{"formula": "Re2P", "sg": "Pnma, No. 62", "case": "structure optimized with r2SCAN, axes chosen so that c > a > b", "xc": "HSE06 hybrid DFT", "resistivity–mean free path product for transport along a, constant-λ approximation [×10⁻¹⁶ Ω m²]": 18.9, "ρλ along the b axis at constant λ [×10⁻¹⁶ Ω m²]": 12.6, "resistivity–mean free path product for transport along c, constant-λ approximation [×10⁻¹⁶ Ω m²]": 11.3, "ratio λ/⟨σ⟩ of mean free path to direction-averaged conductivity (constant λ) [×10⁻¹⁶ Ω m²]": 13.6}
{"formula": "LaRh3", "sg": "P63/mmc", "case": "r2SCAN structure", "xc": "LAK", "resistivity–mean free path product for transport along a, constant-λ approximation [×10⁻¹⁶ Ω m²]": 12.4, "resistivity–mean free path product for transport along c, constant-λ approximation [×10⁻¹⁶ Ω m²]": 14.8, "ratio λ/⟨σ⟩ of mean free path to direction-averaged conductivity (constant λ) [×10⁻¹⁶ Ω m²]": 13.1}
{"formula": "Li5Ni3N3", "sg": "P-62m, No. 189", "xc": "HSE06 hybrid DFT", "remark": "not checked against measurements; this method has a lower state, which isn't used", "resistivity–mean free path product for transport along a, constant-λ approximation [×10⁻¹⁶ Ω m²]": 217, "resistivity–mean free path product for transport along c, constant-λ approximation [×10⁻¹⁶ Ω m²]": 3.97, "direction-averaged ρ₀λ product (constant mean free path approximation) [×10⁻¹⁶ Ω m²]": 11.5}
{"formula": "CaAu2", "sg": "Imma, No. 74", "case": "crystal structure from r²SCAN, cell edges a, b, c in order of increasing length", "xc": "r2SCAN+SOC", "resistivity–mean free path product for transport along a, constant-λ approximation [×10⁻¹⁶ Ω m²]": 12.9, "ρλ along the b axis at constant λ [×10⁻¹⁶ Ω m²]": 22.5, "resistivity–mean free path product for transport along c, constant-λ approximation [×10⁻¹⁶ Ω m²]": 15.5, "ratio λ/⟨σ⟩ of mean free path to direction-averaged conductivity (constant λ) [×10⁻¹⁶ Ω m²]": 16.1}
{"formula": "YNiC2", "sg": "Amm2, No. 38", "case": "crystal structure from r²SCAN, cell edges a, b, c in order of increasing length", "xc": "r2SCAN+SOC", "remark": "the lattice has imaginary phonons at 295 K in one or more functionals", "resistivity–mean free path product for transport along a, constant-λ approximation [×10⁻¹⁶ Ω m²]": 10.3, "ρλ along the b axis at constant λ [×10⁻¹⁶ Ω m²]": 34.2, "resistivity–mean free path product for transport along c, constant-λ approximation [×10⁻¹⁶ Ω m²]": 62.7, "ratio λ/⟨σ⟩ of mean free path to direction-averaged conductivity (constant λ) [×10⁻¹⁶ Ω m²]": 21.0}
{"formula": "Ag2ScAl", "sg": "Fm-3m, No. 225", "case": "r2SCAN-optimized geometry", "xc": "r2SCAN meta-GGA", "ρ₀λ product (constant mean free path approximation) [×10⁻¹⁶ Ω m²]": 14.2}
{"formula": "LaPd", "sg": "Cmcm, No. 63", "case": "geometry optimized at the r²SCAN level, axis convention a < c < b", "xc": "HSE06 hybrid DFT", "resistivity–mean free path product for transport along a, constant-λ approximation [×10⁻¹⁶ Ω m²]": 13.6, "ρλ along the b axis at constant λ [×10⁻¹⁶ Ω m²]": 17.9, "resistivity–mean free path product for transport along c, constant-λ approximation [×10⁻¹⁶ Ω m²]": 9.67, "ratio λ/⟨σ⟩ of mean free path to direction-averaged conductivity (constant λ) [×10⁻¹⁶ Ω m²]": 12.9}
{"formula": "CaCu4Al8", "sg": "I4/mmm, No. 139", "case": "r2SCAN-optimized geometry", "xc": "r2SCAN meta-GGA", "resistivity–mean free path product for transport along a, constant-λ approximation [×10⁻¹⁶ Ω m²]": 18.7, "resistivity–mean free path product for transport along c, constant-λ approximation [×10⁻¹⁶ Ω m²]": 19.1, "ratio λ/⟨σ⟩ of mean free path to direction-averaged conductivity (constant λ) [×10⁻¹⁶ Ω m²]": 18.8}
{"formula": "LaPtIn", "sg": "P-62m, No. 189", "case": "r2SCAN-optimized geometry", "xc": "DFT (PBEsol)", "resistivity–mean free path product for transport along a, constant-λ approximation [×10⁻¹⁶ Ω m²]": 23.6, "resistivity–mean free path product for transport along c, constant-λ approximation [×10⁻¹⁶ Ω m²]": 13.6, "ratio λ/⟨σ⟩ of mean free path to direction-averaged conductivity (constant λ) [×10⁻¹⁶ Ω m²]": 19.0}
{"formula": "Y6Pt13Ga4", "sg": "Im-3m", "case": "r2SCAN structure", "xc": "r2SCAN meta-GGA", "ρ₀λ product (constant mean free path approximation) [×10⁻¹⁶ Ω m²]": 30.1}
{"formula": "BaSb3", "sg": "C2/m, No. 12", "case": "r2SCAN-optimized geometry, lattice parameters a > b > c", "xc": "HSE06 hybrid DFT", "remark": "without dispersion, so weakly bound layers or chains may lie too far apart; its Fermi surface is small, so slight doping could change this greatly", "ratio λ/⟨σ⟩ of mean free path to direction-averaged conductivity (constant λ) [×10⁻¹⁶ Ω m²]": 184}
{"formula": "ZrRhP", "sg": "Pnma", "case": "r2SCAN structure, axes b < a < c", "xc": "r2SCAN meta-GGA", "remark": "its Fermi surface is small, so slight doping could change this greatly", "resistivity–mean free path product for transport along a, constant-λ approximation [×10⁻¹⁶ Ω m²]": 175, "ρλ along the b axis at constant λ [×10⁻¹⁶ Ω m²]": 162, "resistivity–mean free path product for transport along c, constant-λ approximation [×10⁻¹⁶ Ω m²]": 151, "ratio λ/⟨σ⟩ of mean free path to direction-averaged conductivity (constant λ) [×10⁻¹⁶ Ω m²]": 162}
{"formula": "YAl2Si2", "sg": "P-3m1", "case": "r2SCAN structure", "xc": "HSE06 hybrid DFT", "resistivity–mean free path product for transport along a, constant-λ approximation [×10⁻¹⁶ Ω m²]": 12.5, "resistivity–mean free path product for transport along c, constant-λ approximation [×10⁻¹⁶ Ω m²]": 106, "ratio λ/⟨σ⟩ of mean free path to direction-averaged conductivity (constant λ) [×10⁻¹⁶ Ω m²]": 17.7}
{"formula": "ZrCuGa", "sg": "P63/mmc", "xc": "r2SCAN meta-GGA", "remark": "not checked against measurements; the lattice has imaginary phonons at 295 K in one or more functionals", "resistivity–mean free path product for transport along a, constant-λ approximation [×10⁻¹⁶ Ω m²]": 12.0, "resistivity–mean free path product for transport along c, constant-λ approximation [×10⁻¹⁶ Ω m²]": 8.88, "direction-averaged ρ₀λ product (constant mean free path approximation) [×10⁻¹⁶ Ω m²]": 10.7}
{"formula": "LuRuB4", "sg": "Pbam", "case": "r2SCAN structure, axes c < a < b", "xc": "r2SCAN meta-GGA", "resistivity–mean free path product for transport along a, constant-λ approximation [×10⁻¹⁶ Ω m²]": 26.4, "ρλ along the b axis at constant λ [×10⁻¹⁶ Ω m²]": 29.1, "resistivity–mean free path product for transport along c, constant-λ approximation [×10⁻¹⁶ Ω m²]": 34.0, "ratio λ/⟨σ⟩ of mean free path to direction-averaged conductivity (constant λ) [×10⁻¹⁶ Ω m²]": 29.5}
{"formula": "TiS", "sg": "P-6m2", "case": "r2SCAN structure", "xc": "DFT (PBEsol)", "resistivity–mean free path product for transport along a, constant-λ approximation [×10⁻¹⁶ Ω m²]": 89.2, "resistivity–mean free path product for transport along c, constant-λ approximation [×10⁻¹⁶ Ω m²]": 70.6, "ratio λ/⟨σ⟩ of mean free path to direction-averaged conductivity (constant λ) [×10⁻¹⁶ Ω m²]": 82.0}